| Formula | Symmetry | Functional | Curie point from a fit to magnetic orderings [K] |
|---|---|---|---|
| ZnCr2Se4 | Fd-3m, No. 227 | r2SCAN fit to orders, Monte Carlo | 86 |